Computed values

* CrNi4 [I4/m], lattice fixed to that of MoNi4: LDA calculated band gap 0.0 eV
* Cd3SSeTe [Cm]: r²SCAN+D4 calculated band gap 0.9 eV